Calculated properties

Ta4Pt2CoNiCu4Al4 (I-42m) / BLYP / average DOS within approximately ±0.4 eV of the Fermi level 0.423 states/eV per atom
potassium tribromide (P-1), (0 0 1) facet, 14.0 Å slab / N12-SX / electron affinity (EA) 3.83 eV
Li2TaNbO6 (Pmm2) / GW (G0W0 from r2SCAN) / calculated largest spacing between adjacent energy levels near the Fermi level 3.695 eV / calculated ε(lowest unoccupied) − ε(highest occupied) 3.695 eV
BaMgAsH (P3m1), (11-20) facet, 6.8 Å slab / hybrid DFT (HSE06) / surface energy 0.74 J/m^2